MoPt3 (Pm-3m) by AM05 => calculated E<sub>g</sub> 0.00 eV